Simulation summary

Crystal; Space group; System; Method; Calculated band gap [eV]; expt.
TiAl2BaO6; I-42m; -; PBE; 1.5; -
Co6TiMgC2; P4/mmm; -2% axial strain in the [100] direction; PBE; 0.0; -
BaCu2S2; I4/mmm; -; r²SCAN; 0.7; BaCu2S2 (α, Pnma): band gap 2.3 eV
Mo4S7Se; P3m1; -; PBE+D3(BJ); 0.6; -